Compound	Case	Method	Remark	Result
amorphous In-Ga-Zn-O (In:Ga:Zn = 10:1:1)	In atom (bonded to 5 O at 2.05 to 2.27 Å), quenched sample no. 1, free of defects	HSE06 on r²SCAN geometries	such values missed their lab check, which had only other elements; a learned potential made the glass; the sign means little, as η is near 1	¹¹⁵In nuclear quadrupole coupling constant (C_Q) -192 MHz
amorphous SiO2 with 4.1 OH/nm²	tetrakis(dimethylamido)hafnium adsorbed on a full inhibitor layer of butylphosphonic acid (bound by BuPO3H2 + OH* → PC4H10O3* + H2O; 3.4 per nm²), 1.45 nm² of surface per supercell	transition-state theory on HSE06-D3(BJ)//r²SCAN+rVV10	not checked against measurements; one patch of a glass that a learned potential made; the slab has a lower form; with estimated vibrations	log10 of the rate coefficient for molecular desorption in s⁻¹ at 150 °C 11.9
gaseous Sn(NHtBu)4	-	PBE0-D3(BJ)	-	shortest centre–ligand Sn–N bond length 2.021 Å; longest Sn–N coordination distance at the Sn center 2.031 Å; central Sn atomic charge from intrinsic atomic orbitals 1.46 e; net Bader charge on the Sn center 2.17 e
non-crystalline In-Zn oxide of metal composition In:Zn = 2:1	Zn atom (bonded to 4 O; 2.59 Å from the defect) at interstitial H (charge +1; as a hydroxyl; nearest metals In at 2.6 Å, Zn at 2.6 Å, In at 2.7 Å, In at 3.1 Å and In at 3.2 Å)	LAK on r²SCAN geometries	such values missed their lab check; a learned potential made the glass; includes a lasting rearrangement of the glass	⁶⁷Zn quadrupole coupling C_Q (eQV_zz/h) -20.7 MHz
H/Ge(110) at a coverage of one H on every top-layer Ge atom	etch step (*Ge)(*GeH)2GeH + HCl(g) → (*Ge)(*GeH)2GeCl + H2(g) (HCl replacing H), simulation box with 1.36 nm² in-plane area	HSE06-D3(BJ)//r²SCAN+rVV10	r2SCAN+rVV10 missed its lab check on barriers	intrinsic activation barrier (referenced to the adsorbed reactants) 1.39 eV; transition-state energy relative to the separated reactants 1.21 eV
INT2 for In–As cleavage by HCl in the InAs cluster model InCl2(H2O)-AsH2 in aqueous solution	3 further explicit waters, etchant at 1 mol/L, its parts already together, a path on which the metal first binds the new group; at this point: with the bond whole and a new group other than water on the metal	ωB97M-V/SMD//B3LYP-D4	-	In-As WBO (bond to leaving group) 0.49; net atomic charge of the indium centre from intrinsic atomic orbitals 1.09 e; IAO charge q(As) of the leaving atom 0.29 e
gaseous Sn(OH)(dmamp)	name: (1-dimethylamino-2-methyl-2-propoxo)(hydroxo)tin	ωB97M-V without VV10//ωB97X-D3(BJ)	-	permanent dipole moment (PDM) 3.70 D
(331) nickel disilicide surface	structure: fluorite (C1), reconstruction: none, vicinal to: (111), terrace termination: full Si-Ni-Si layer, edge termination: lowest in PBEsol energy at mid-range μ, least coordinated atom: Ni (CN 6), composition: stoichiometric	PBEsol	not checked against measurements	work function Φ 4.73 eV